DFT results

Calculations on In4S3 (Pnnm) (carriers: holes, level: amset-hse06, length: 16, thickness: 5, oxide: 1, gates: 2, supply: 0.7, off: -8) with DEVSIM, from AMSET on HSE06's bands yield an on-current of the p-type transistor of 742 μA/μm.